Crystal & Space group & Functional & Computed band gap [eV] \\
\hline
hexagonal U$_2$Nb & P6/mmm & WC & 0.00 \\